Computed values

compound & case & method & remark & formation energy at the electrode's Fermi level (against graphite) [eV] \\
\hline
C_i in an a-HfO$_{2}$ stack between TiN(001) electrodes with 5.2 O/nm² in excess & defect density = 8.6×10¹³ cm⁻², located in the electrode's outer plane at interface 1 & r²SCAN & one site in one model; includes another atom's leaving its site; includes a wider rearrangement of the stack; not checked against measurements & 2.12 \\